First-principles data

According to r2SCAN, Sr3HfSn2O9 (Cmmm) has an electron effective mass of 0.32 m_e.

At the PBE level, trigonal MoSeTe (P-3m1) (remark: doubtful: it includes the strain energy of another functional's geometry) shows a formation energy from the elements of -0.41 eV per atom.

Experimentally, unstrained Fe3O4 (Fd-3m) has an ordered moment of 3.82 μB (for Fe, A site, polarized neutron diffraction). At the PBEsol level, magnetite (triiron tetraoxide) (+1% strain applied along the [001] axis) shows a DOS near E_F (about ±0.4 eV) of 0.497 states/eV per atom, a degree of spin polarisation around E_F of -65.49 %, a maximum spin magnetic moment on a single atom of 3.483 Bohr magnetons, an energy relative to the unstrained structure of 0.391 meV atom⁻¹ and a uniaxial tensile stress (negative in compression) of 1.409 GPa.

At the PBE level, NiPt (P2) shows a shortest Ni nearest-neighbour distance of 2.608 Å and a longest Ni–neighbour distance in the first coordination sphere of 2.767 Å.

According to PBE, monoclinic NbW3S4Se4 (Pm) has a DOS near E_F (about ±0.4 eV) of 0.242 states/eV per atom.

According to HSE06@PBE, cubic zinc(II) sulfate (F-43m) has a calculated minimum vertical band gap of 6.218 eV.

According to PBE+D3(BJ), KAg2AsO4 (I-42m) (remark: doubtful: the gap is so narrow that the bands may be crossed or inverted) has a calculated band gap of 0.12 eV.

At the rev-vdW-DF2 level, trigonal Mg2CdZn3O6 (P3m1) (+2.4% biaxial strain parallel to (11-20)) shows a calculated minimum vertical band gap of 1.077 eV.

According to PBE, orthorhombic ordered LiCl0.75Br0.25 (Cmmm) (-3% strain applied along the [100] axis) has a lowest q = 0 optical phonon frequency ν_opt (minus sign if imaginary) of 85.03 cm^-1.

According to PBE, tetragonal ScHf3Al12 (P4mm) (-3% strain applied along the [001] axis) has a ⟨ε_⊥⟩ of 0.599 %.

According to PBE, tetragonal ordered KTa0.5Nb0.5O3 (P4mm) (+0.8% biaxial strain parallel to (001)) has a cell volume per atom of 13.3 A^3/atom.

According to r2SCAN, InGa2BN4 (P3m1) has a formation energy from the elements of -0.26 eV per atom.